First-principles data

## ZrCo4Cu (F-43m), Au substituting for Cu, 1 in 4
optB86b-vdW results
density of states within about 0.4 eV of the Fermi level: 1.254 states/eV per atom
spin polarisation near the Fermi level: -60.26 %
net spin moment of the cell: 17.79 μB
largest spin moment on one atom: 1.232 μB

## cubic InAuSb(110) surface (F-43m, cubic), d_slab = 7.1 Å
HSE06 hybrid DFT results
remark: doubtful
density of states within about 0.2 eV of the Fermi level: 0.380 states/eV per atom

## trigonal InBaGe(11-20) surface (P3m1, trigonal), d_slab = 11.4 Å
r2SCAN meta-GGA results
work function: 3.48 eV

## tetragonal CuCaAs(110) surface (I41md, tetragonal), d_slab = 4.3 Å
MACE-MPA-0 (machine-learned potential) results
surface energy: 0.80 J/m2

## RuIr2Co (I-4m2), Pt substituting for Ru, 20% Pt
rev-vdW-DF2 results
density of states within about 0.4 eV of the Fermi level: 1.266 states/eV per atom

## TiHfSSe3, point defect Va_{Ti}^{0} in a sheet, 36-site supercell, all Δμ = 0 relative to the elemental phases
DFT-LDA results
remark: doubtful: it includes the strain energy of another functional's geometry
formation energy: 5.84 eV

## orthorhombic AuK2Sb (Cmcm, orthorhombic), point defect Au_{K}^{0}, 32-site supercell, all Δμ = 0 relative to the elemental phases
r2SCAN meta-GGA results
formation energy: 0.98 eV

## BaRuIrGe2 (I-4m2), (100) surface, 12.8 Å film
PBEsol+DMFT results
largest lasting moment of a d shell in the paramagnet: 0.182 μB
largest instantaneous moment of a d shell: 1.461 μB
mass enhancement of the quasiparticles: 1.085

## trigonal Y2CF2(11-20) surface (P-3m1, trigonal), d_slab = 5.4 Å
r²SCAN+D3(BJ) results
electron affinity: 2.24 eV

## PbB2Se4 (I422)
DFT-LDA results
volume: 20.9 Å³/atom

## M-type gadolinium orthotantalate, point defect S_{O} (4-fold site), 1 out of 16
r2SCAN meta-GGA results
net spin moment of the cell: 28 μB
largest spin moment on one atom: 6.752 μB

## Tl2SnF2Br2Cl2 (C2/m)
SevenNet-0 (machine-learned potential) results
remark: doubtful: it includes the strain energy of another functional's geometry
energy of mixing from Tl2SnF2Cl4 and Tl2SnF2Br4 in the C2/m structure: -2.368 meV/atom

## TiAl3-type InPd3 (I4/mmm, tetragonal), point defect Sb_{Pd} (site 2 of 2), 6.67% Sb-doped
r2SCAN meta-GGA results
density of states within about 0.4 eV of the Fermi level: 0.376 states/eV per atom

## tetragonal PbO (lead monoxide) (I4/m, tetragonal), point defect Bi_{Pb}, 1 out of 12
vdW-DF3-opt2 results
calculated widest gap near the Fermi level: 0.974 eV
calculated gap between filled and empty levels: 0.000 eV
experimental value: undoped PbO (phase not stated): band gap 2.8 eV

## In8As7Sb (P-4m2), Si substituting for In (next to 3 As and 1 Sb), 1 in 16
r2SCAN meta-GGA results
lattice constant a: 8.693 Å
lattice constant c: 6.148 Å
mean distance from the doped site to its 4 nearest neighbours: 2.471 Å
change in volume per atom: -0.919 %

## Cr8Ru (I4/mmm)
HSEsol results
density of states within about 0.4 eV of the Fermi level: 0.576 states/eV per atom